DFT results

crystal & symmetry & method & magnetization M [Bohr magnetons per atom] & lab value \\
\hline
ordered Mg$_{1.5}$Zn$_{0.5}$Au$_3$ & P2$_1$/m, monoclinic & r²SCAN & 0.0 & - \\
K$_2$PdC$_2$ & P$\bar{3}$m1, trigonal & r2SCAN+rVV10 & 0.0 & - \\
TlTa$_2$S$_4$ & P$\bar{6}$m2, hexagonal & r2SCAN+rVV10 & 0.0 & - \\
CdInSbTe & Pmm2 & r2SCAN+rVV10 & 0.0 & - \\
Sr3AlSb3 & Cmce & r²SCAN & 0.0 & - \\
LiSr$_2$Ga$_7$ & C222, orthorhombic & r²SCAN & 0.0 & - \\
rutile chromium dioxide & - & r²SCAN & 0.7 & saturation moment per atom 0.667 μB (tetragonal, low temperature) \\
ordered ZnSn$_{0.5}$Ge$_{0.5}$N$_2$ & Pmn2$_1$, orthorhombic & HSE06 & 0.0 & - \\
In$_3$TeSe$_3$ & R$\bar{3}$, rhombohedral & r2SCAN+rVV10 & 0.0 & - \\
Y$_2$MgRh$_2$ & P4/mbm, tetragonal & r²SCAN & 0.0 & - \\
Sc$_4$Bi$_3$Te & Cmmm, orthorhombic & r²SCAN & 0.0 & - \\
Sn$_7$TaO$_{16}$ & C2, monoclinic & r2SCANh & 0.0 & - \\